Simulation summary

DFT (PBE) run on rhombohedral Mo₄W (R3̄m) finished: density of states within about 0.2 eV of the Fermi level = 0.829 states/eV per atom